When the (101) face of PtCuGa4 (P4/mmm, No. 123) (13.5 Å film) is calculated with r2SCAN meta-GGA, the electronic density of states near the Fermi level (within about 0.2 eV) is 0.363 states/eV per atom.
We ran r2SCAN meta-GGA on the (001) face of TiGa2 (I41/amd, No. 141) (18.1 Å film) and found that its electronic density of states near the Fermi level (within about 0.2 eV) is 0.372 states/eV per atom.
We ran BEEF-vdW on a thin (100)-oriented layer of Au2InSn (about 8 Å thick ({11-20} on the underlying hexagonal axes), with Ag for the outermost In) and found that its electronic density of states near the Fermi level (within about 0.2 eV) is 0.364 states/eV per atom.
We ran HSE06 hybrid DFT on ZnAl (P4/nmm, No. 129) (remark: doubtful) and found that its electronic density of states near the Fermi level (within about 0.2 eV) is 0.235 states/eV per atom and its mean carrier speed at the Fermi energy is 13.22 10⁵ m/s.
We ran DFT (PBEsol) on the (100) face of TaSiP (P4/nmm, No. 129) (5.1 Å film) and found that its electronic density of states near the Fermi level (within about 0.2 eV) is 0.834 states/eV per atom.
We ran DFT (PBEsol) on the (110) surface of Fe3Ge (Fm-3m) (6.0 Å film) and found that its electronic density of states near the Fermi level (within about 0.2 eV) is 0.989 states/eV per atom and its largest atomic spin magnetic moment is 2.583 Bohr magnetons.
We ran r2SCAN+SOC on the (11-20) surface of TiNb2Ru3 (P-3m1) (4.4 Å film) and found that its electronic density of states near the Fermi level (within about 0.2 eV) is 0.785 states/eV per atom.
When Fe3As (P63/mmc, No. 194) is calculated with LDA+SOC, the electronic density of states near the Fermi level (within about 0.2 eV) is 0.989 states/eV per atom, the largest atomic spin magnetic moment is 2.300 Bohr magnetons and the max. abs. orbital moment on a single atom is 0.058 Bohr magnetons.